formula & space group & theory & result \\
\hline
NiGe14Si17 & Pm & r2SCAN & Bader volume averaged over Ni sites 17.8 Å³; Bader volume averaged over Ge sites 22.6 Å³; Bader volume averaged over Si sites 19.7 Å³ \\
Ca2H2O6S & C2/c, No. 15 & r2SCAN & Bader volume averaged over Ca sites 12.5 Å³; Bader volume averaged over H sites 2.5 Å³; Bader volume averaged over S sites 3.5 Å³; Bader volume averaged over O sites 17.4 Å³ \\
NSi3Ta5 & P63/mcm, No. 193 & r2SCAN & Bader volume averaged over Ta sites 13.7 Å³; Bader volume averaged over Si sites 16.9 Å³; Bader volume averaged over N sites 9.7 Å³ \\
AuNa2Sb & Cmcm, No. 63 & r²SCAN+rVV10 & Bader volume averaged over Na sites 10.4 Å³; Bader volume averaged over Au sites 33.7 Å³; Bader volume averaged over Sb sites 45.9 Å³ \\
silicon diselenide & Cmc21, No. 36 & r²SCAN+rVV10 & Bader volume averaged over Si sites 8.6 Å³; Bader volume averaged over Se sites 33.9 Å³ \\
SrMgIn & Pnma & r2SCAN & Bader volume averaged over Sr sites 22.7 Å³; Bader volume averaged over Mg sites 12.6 Å³; Bader volume averaged over In sites 56.3 Å³ \\
Ag5In & C2/m, No. 12 & r2SCAN & Bader volume averaged over Ag sites 18.0 Å³; Bader volume averaged over In sites 18.1 Å³ \\
GdMg3PtRu2Y2 & Amm2, No. 38 & r2SCAN & Bader volume averaged over Gd sites 18.9 Å³; Bader volume averaged over Y sites 16.5 Å³; Bader volume averaged over Mg sites 6.9 Å³; Bader volume averaged over Ru sites 36.5 Å³; Bader volume averaged over Pt sites 40.1 Å³ \\
Ga2Te2BrCl & Cm & r²SCAN+rVV10 & Bader volume averaged over Ga sites 15.7 Å³; Bader volume averaged over Te sites 42.9 Å³; Bader volume averaged over Br sites 38.2 Å³; Bader volume averaged over Cl sites 34.3 Å³ \\
C2H12FN6O3P & Cm, No. 8 & r²SCAN+rVV10 & Bader volume averaged over C sites 4.5 Å³; Bader volume averaged over H sites 2.7 Å³; Bader volume averaged over P sites 2.9 Å³; Bader volume averaged over O sites 16.9 Å³; Bader volume averaged over N sites 17.3 Å³; Bader volume averaged over F sites 17.9 Å³ \\
CaLa6Se8 & Fm-3m, No. 225 & r²SCAN+rVV10 & Bader volume averaged over Ca sites 13.7 Å³; Bader volume averaged over La sites 23.2 Å³; Bader volume averaged over Se sites 36.1 Å³ \\
α-IO7Sb5 & - & r²SCAN+rVV10 & Bader volume averaged over Sb sites 20.4 Å³; Bader volume averaged over O sites 14.3 Å³; Bader volume averaged over I sites 44.6 Å³ \\
Ga4LaNi6 & P-6m2, No. 187 & r2SCAN & Bader volume averaged over La sites 20.0 Å³; Bader volume averaged over Ni sites 13.4 Å³; Bader volume averaged over Ga sites 13.6 Å³ \\
F6HgNa3 & R3, No. 146 & r2SCAN & Bader volume averaged over Na sites 8.2 Å³; Bader volume averaged over Hg sites 16.4 Å³; Bader volume averaged over F sites 16.8 Å³ \\
GaMgPd & P-6m2, No. 187 & r2SCAN & Bader volume averaged over Mg sites 5.8 Å³; Bader volume averaged over Pd sites 24.0 Å³; Bader volume averaged over Ga sites 19.2 Å³ \\
Sc2CoZn & Fm-3m & r2SCAN & Bader volume averaged over Sc sites 11.6 Å³; Bader volume averaged over Co sites 23.0 Å³; Bader volume averaged over Zn sites 22.3 Å³ \\